First-principles data

r²SCAN gives a neutral Sc-on-In antisite in Sc4In2AlN7 in C2/m (42-atom cell) a mean outward shift of the defect site's first shell of neighbours of -0.048 Å and a largest shift of a host atom of 0.066 Å.
r²SCAN predicts that the point defect V_Al^{0} (next to 8 Al and 4 Mo) in TiMoAl4 in I-4m2 (48 atoms per supercell) has a mean outward shift of the defect site's first shell of neighbours of -0.034 Å and a largest shift of a host atom of 0.096 Å.
PBEsol predicts that the point defect V_Te^{0} (site 1 of 6) in Cd3Hg2ZnTe6 in P1 (36 atoms per supercell) has a mean outward shift of the defect site's first shell of neighbours of -0.241 Å and a largest shift of a host atom of 1.128 Å.
r²SCAN predicts that the point defect V_As^{0} in SrAsH in R3m (36 atoms per supercell) has a mean outward shift of the defect site's first shell of neighbours of -1.435 Å and a largest shift of a host atom of 1.435 Å.
PBEsol gives a neutral Rh vacancy in LaRh2CoB in P4/mmm (30-atom cell) a mean outward shift of the defect site's first shell of neighbours of -0.134 Å and a largest shift of a host atom of 0.183 Å.
r²SCAN gives the point defect V_Ge^{0} in NaAuGe in Imm2 (24 atoms per supercell) a mean outward shift of the defect site's first shell of neighbours of 0.234 Å and a largest shift of a host atom of 0.395 Å.
r²SCAN predicts that the point defect Pd_Ni^{0} in PdNiIn2 in Fm-3m (32 atoms per supercell) has a mean outward shift of the defect site's first shell of neighbours of 0.042 Å and a largest shift of a host atom of 0.042 Å.
HSE06 gives the point defect Al_In^{0} (site 2 of 2) in In3AlP2Sb2 in Amm2 (32 atoms per supercell) a mean outward shift of the defect site's first shell of neighbours of -0.134 Å and a largest shift of a host atom of 0.140 Å.
r²SCAN predicts that a neutral Te vacancy in K2ZnTe2 in C2/c (30-atom cell) has a mean outward shift of the defect site's first shell of neighbours of -0.418 Å and a largest shift of a host atom of 0.533 Å.
r²SCAN predicts that a neutral Nb-on-Ta antisite (site 2 of 3) in Ta6NbWC8 in Immm (32-atom cell) has a mean outward shift of the defect site's first shell of neighbours of 0.015 Å and a largest shift of a host atom of 0.015 Å.
r²SCAN predicts that the point defect Pd_Mg^{0} in MgPd4Zn3 in P4/mmm (32 atoms per supercell) has a mean outward shift of the defect site's first shell of neighbours of -0.006 Å and a largest shift of a host atom of 0.103 Å.
r²SCAN predicts that the point defect Pt_Ge^{0} (site 1 of 3) in Sr2PtZn3Ge4 in P-4m2 (30 atoms per supercell) has a mean outward shift of the defect site's first shell of neighbours of 0.004 Å and a largest shift of a host atom of 0.238 Å.
PBEsol gives the point defect Si_Co^{0} in YCoSi in P4/nmm (24 atoms per supercell) a mean outward shift of the defect site's first shell of neighbours of 0.106 Å and a largest shift of a host atom of 0.121 Å.
r²SCAN predicts that the point defect V_Te^{0} in KCrSeTe in R3m (28 atoms per supercell) has a mean outward shift of the defect site's first shell of neighbours of 0.137 Å and a largest shift of a host atom of 0.139 Å.
r²SCAN gives the point defect Ga_Zn^{0} in Ca2ZnGa6 in C2/m (36 atoms per supercell) a mean outward shift of the defect site's first shell of neighbours of 0.043 Å and a largest shift of a host atom of 0.069 Å.
r²SCAN predicts that the point defect Pd_Ni^{0} in SrPdNiZn in R3m (32 atoms per supercell) has a mean outward shift of the defect site's first shell of neighbours of 0.026 Å and a largest shift of a host atom of 0.058 Å.
r²SCAN predicts that the point defect Vac_V^{0} (site 5 of 5) in V12CuGe3 in Pmmm (32 atoms per supercell) has a mean outward shift of the defect site's first shell of neighbours of 0.001 Å and a largest shift of a host atom of 0.185 Å.
r²SCAN gives the point defect V_O^{0} (site 4 of 4) in Sn3GeO8 in Pmmm (24 atoms per supercell) a mean outward shift of the defect site's first shell of neighbours of -0.053 Å and a largest shift of a host atom of 0.131 Å.
r²SCAN gives the point defect V_Mg^{0} in Ba2MgSeO6 in Fm-3m (40 atoms per supercell) a mean outward shift of the defect site's first shell of neighbours of 0.099 Å and a largest shift of a host atom of 0.099 Å.
r2SCAN+D3(BJ) predicts that a neutral Se vacancy (site 6 of 6) in Sn3GeS2Se6 in P3m1 (36-atom cell) has a mean outward shift of the defect site's first shell of neighbours of 0.185 Å and a largest shift of a host atom of 0.436 Å.
r²SCAN gives a neutral Ni-on-Fe antisite (next to 4 B, 8 Co, 2 Fe and 1 Ni) in Fe3Co4NiB4 in Cmm2 (36-atom cell) a mean outward shift of the defect site's first shell of neighbours of -0.006 Å and a largest shift of a host atom of 0.042 Å.
HSE06 gives the point defect V_Ti^{0} in MgHfTi2O7 in C2 (33 atoms per supercell) a mean outward shift of the defect site's first shell of neighbours of 0.192 Å and a largest shift of a host atom of 0.538 Å.
PBEsol predicts that the point defect V_Si^{0} (site 4 of 6) in GeSi3 in P3m1 (32 atoms per supercell) has a mean outward shift of the defect site's first shell of neighbours of -0.063 Å and a largest shift of a host atom of 0.370 Å.
r²SCAN predicts that the point defect V_O^{0} (1-fold site) in KInW2O8 in P-3m1 (36 atoms per supercell) has a mean outward shift of the defect site's first shell of neighbours of 0.319 Å and a largest shift of a host atom of 0.319 Å.